Calculated properties

Mo(110) (clean), band of the antisymmetric Mo-C stretch of C bonded to Co, three Mo and O (the higher in wavenumber of 2 such; one mode per cell) at the reacting site after the step CoCp(CO)2 → Co(C5H5)(CO)* + CO*, cell area 1.1 nm² by r2SCAN+rVV10 (remark: such values missed their lab check in r2SCAN+rVV10; the product may have lower forms) => harm. freq. 470 cm⁻¹, harmonic freq. (deuterated, H → D) 469 cm⁻¹
Ag [Fm-3m, #225], freestanding (111) thin film (t = 0.71 nm), thickness: 3 atomic layers, adsorbate: O (ordered, top side only), coverage: 6.9 atoms/nm² by PBEsol on rescaled r2SCAN geometries (remark: not checked against measurements) => adsorption energy per O atom relative to ½ O2 (negative = bound, no ZPE) -0.06 eV
amorphous InGaZnO4 with 6.9 OH groups per square nanometer, reaction O-H* + O-Ta(NtBu)(NEt2)2* → (O)2Ta(NtBu)(NEt2)* + HNEt2 (later ligand exchange; following O-H* + Ta(NtBu)(NEt2)3 → O-Ta(NtBu)(NEt2)2* + HNEt2; the grafted Ta is bonded to two O of the surface), 1.16 nm² surface cell by r2SCAN+rVV10 (remark: one patch of a glass that a learned potential made) => ΔE_ZPE of activation -0.09 eV, change in zero-point energy on reaction to the separated products 0.02 eV
Si(100)-(2×1), with one Cl on each dimer atom, etch step (*Si)2(*SiCl)SnCl + Cl2(g) → (*Si)2SnCl2 + *SiCl2 (Cl2 breaking the Sn-Si dimer bond; Sn in place of the reacting Si atom), 1.18 nm² cell by r2SCAN+rVV10 (remark: this method missed its lab check on barriers; a lower path may exist; a spin crossing wasn't calculated; a state is metallic, and so sensitive to the k-mesh; its electronic state is in doubt; other bonds change too; the product isn't quite the equation's) => Ea,rev 2.45 eV
bare Pt(111), ordered monolayer of the alkyne C10H18 (R-C≡CH → RCC* + ½ H2, R = octyl), 4.28 molecules per nm², 2 per cell by rev-vdW-DF2 => count of tail torsion angles in the gauche state 0 per cell, average number of bonds to the surface 4 per molecule, average adsorbate–substrate bond length d(C–Pt) 2.08 Å
Ga adatom on Au(111) by PBEsol (remark: the same calculation in r2SCAN+rVV10 missed its lab check on metal adatoms) => atomic adsorption energy with respect to the isolated atom (negative means binding) -3.165 eV
surface reaction SiH4* → SiH3* + H* over NiSi(111) (Ni/Si termination) at an iPr-amd coverage of 1.3 per nm², 1.54 nm² cell, iPr-amd: N,N'-diisopropylacetamidinate by r2SCAN+rVV10//rev-vdW-DF2 (remark: the same calculation in rev-vdW-DF2 missed its lab check on clean surfaces' barriers; no saddle was found on the path; the clean surface's cell may differ in width; the clean surface's value is doubtful; it binds differently on the clean surface; the top lies below the separated reactants or products) => ΔE_max of the proposed path (covered − clean surface, gas-phase reference) -0.39 eV
cleavage of the Si–O bond by aqueous OH⁻ in the Si(OSiH3)(OH)2-OSiH3 cluster model of SiO2, without additional explicit water molecules, etchant 1 mol L⁻¹, associative route by r2SCAN-D4/SMD//B3LYP-D4 (remark: this method missed its lab check; with so few waters the barrier may be far off) => activation free energy at 25 °C (largest rise from the reactants or any earlier minimum) 58.6 kJ/mol, log10 of the reaction rate per bond in 1/s from the Eyring equation at 25 °C with 1 M etchant 2.5
sphalerite-type CdTe, P–H defect pair (P_Te–H_i), lowest-energy structure taken separately for each charge by r2SCAN (remark: not checked against measurements) => lowest principal elastic dipole moment at charge 0 (positive sign: defect expands the lattice) -1.4 eV, second-largest principal component of the elastic dipole tensor for charge state 0 (positive if the defect expands the lattice) -1.4 eV, elastic dipole tensor, max. principal value (q = 0, > 0 for expansion) -0.5 eV
unpassivated β-Si3N4 (0001) surface, etch step ClF3(g) → ClF (on 1 Si) + 2 F (each on 1 Si) (ClF3 breaking its Cl-F bond), 1.50 nm² surface cell by HSE06-D3(BJ)//r2SCAN+rVV10 (remark: the surface is metastable, as it has a lower form) => computed thin-slab energy gap before the reaction step, taking surface states into account 3.77 eV, highest occupied level of the slab relative to the vacuum level before reaction -6.76 eV, lowest unoccupied level of the slab relative to the vacuum level before reaction -2.99 eV
CH3NHCCH* → CH3NCCH* + H* on Al/Cu-terminated θ-CuAl2(101) by harmonic transition-state theory on rev-vdW-DF2 (remark: this method missed its lab check on barriers; the surface itself rearranges) => log10 of the forward rate coefficient in s⁻¹ at 200 °C 0.6, log10 of the forward rate coefficient in s⁻¹ at 300 °C 2.7, log10 of the forward rate coefficient in s⁻¹ at 400 °C 4.2, log10 of the reverse rate constant in s⁻¹ at 300 °C, per site at unit coverages 3.5, log10 of the reactive sticking coefficient at 300 °C 0.0
polar Pca2_1 Hf0.5Zr0.5O2(001) slab between the (110) faces of two tungsten electrodes shorted together, N = 8 cation planes, ordered solid solution, bcc W coherently strained to the film, abrupt single-domain slab, P measured from cubic Fm-3m fluorite, one monolayer of Ru in place of the top electrode's first plane, polarized away from the top interface by TASK on r2SCAN+rVV10 geometries (remark: the same calculation in HSE06 missed its lab check) => n-type SBH (polarization away from the interface) 2.28 eV, electron SBH at the interface on the head side of the polarization vector 2.40 eV, Φp (P pointing away from the interface) 3.05 eV, Schottky barrier for holes ΦBp (P toward the contact) 2.94 eV
gas-phase ion-pair formation e⁻ + AlMe2(iPr-amd) → AlMe(iPr-amd)⁺ + CH3⁻ + e⁻, iPr-amd: N,N'-diisopropylacetamidinato by ωB97M-V//ωB97X-D3(BJ) (remark: not checked against measurements) => Eth (thermochemical, 0 K) 8.37 eV
amorphous In-Zn oxide (In:Zn = 2:1), O atom (neighbours Zn at 2.01 Å (which has 4 O), In at 2.03 Å (4 O), In at 2.17 Å (6 O), In at 2.23 Å (6 O); 3.92 Å from the defect) at an O vacancy (charge +2; the missing O was bonded to 3 In and 1 Zn; nearest metals In at 2.3 Å, Zn at 2.4 Å, In at 2.7 Å, In at 2.8 Å and In at 3.0 Å), 1 eV broadening, energy scale calibrated to ZnO's measured peak by r2SCAN with a full core hole (remark: such values missed their lab check; a learned potential made the glass; includes a lasting rearrangement of the glass) => O K-edge absorption onset at a cross section of 0.25 Mb 531.58 eV, O K-edge XAS centroid (528–548 eV) 538.27 eV, O K-edge XAS peak position (1st of 3 peaks) 534.7 eV, O K-edge XAS peak position (peak 2 of 3) 537.3 eV, photon energy at the 3rd of 3 O K-edge absorption maxima 541.1 eV
H2 adsorbed on Ir(111) precovered with 3.1 acac per nm², 1.61 nm² cell, acac: acetylacetonate by rev-vdW-DF2 (remark: the layer has a lower arrangement that the search missed; the search may have missed a lower arrangement of the layer; a rough estimate, and no saddle) => energy barrier for the molecule to penetrate the adlayer, relative to the gas phase 0.18 eV
zinc-blende SiGe [F-43m], Au on Si's site, an ordered alloy, charge -1, atom: Si with 4 Ge at 2.35 to 2.40 Å, 4.0 Å from the defect by PBEsol ΔSCF on r2SCAN geometries (remark: such values missed their lab check; the ground state's spin is unsure; one k-point can split like atoms by about 0.3 eV; the frozen core may make Si's shifts 10 to 20% too large) => Si 2p core-level shift (CLS) referenced to the ideal bulk crystal -0.40 eV
α-cristobalite SiO2(101) slab bearing 4.9 single silanols (≡Si-OH) per square nanometer of surface, band of the C-C stretch of CH2 bonded to two C (mixed with the rock of CH2 bonded to two C; the 2nd highest in wavenumber of 4 such; one mode per cell) at the reacting site after the step O-H* + Ir(EtCp)(cod) → O-Ir(cod)* + EtCpH (cod = 1,5-cyclooctadiene), cell area 1.6 nm² by r2SCAN+rVV10 (remark: such values missed their lab check in r2SCAN+rVV10; the product may have lower forms) => harm. freq. 1017 cm⁻¹
SiC [P6_3mc, #186], Ti substituting for Si at an a-type threading edge dislocation (TED), 4H polytype, b = 1/3⟨11-20⟩, line direction [0001], slip plane (1-100), lowest-energy core found, defect spacing 10.1 Å along the line by r2SCAN (remark: not checked against measurements) => ε(0/-1) − E_VBM,bulk at the core 1.29 eV
diamond-cubic Ge, substitutional Co atom, charge 0, 1 unpaired e⁻, defect conc. 1E20/cm³ by HSE06 (partly with r2SCAN force constants) + T-matrix and Boltzmann transport (remark: the same calculation in r2SCAN missed its lab check; leaves out scattering by the defect's spin or reorientation; from a small supercell, whose images affect the defect strongly) => reduction in lattice thermal conductivity at 300 K 49 %, Δ(1/κ) at 300 K 14 m K/kW
transition state of the gas-phase ligand metathesis of WOF4 with SiH(CH3)3 yielding WH(O)F3 and SiF(CH3)3, on the singlet potential energy surface by ωB97X-D3(BJ) => d(Si–F) of the forming bond 1.99 Å, Mayer bond order of the forming Si-F bond 0.43
wurtzite GaN [P63mc], Mn on Ga's site next to interstitial F, charge 0, spin 3/2, about Cs symmetry by r2SCAN on HSE06 geometries => total spin population on the F atoms 0.01 electrons, total spin population on the Ga atoms 0.09 electrons, total spin population on the Mn atoms 3.02 electrons, total spin population on the N atoms -0.12 electrons
Mo substituting for Sc at the Σ11 (113)[1-10] symmetric tilt grain boundary in L12 Al3Sc, one solute atom per 1.11 nm² by r2SCAN (remark: not checked against measurements) => segregation energy at the most stable site, relative to a substitutional site in bulk Al3Sc (negative = favorable segregation) -0.83 eV
gaseous AlMe2(OtBu), name: (tert-butoxo)dimethylaluminium by CCSD(T)//ωB97X-D3(BJ) (remark: not checked against measurements) => vertical ionization potential 9.64 eV, adiabatic IE 8.96 eV
HfO2 [Pca2_1, #29], C–H defect pair (C_O–H_i), charge +3, at a 3-fold site of O, C1 symmetry, local vibrational mode: the 3rd highest of 5, a bend or wag of H across its bond to C by HSE06 at r2SCAN's lattice => harm. freq. 1207 cm⁻¹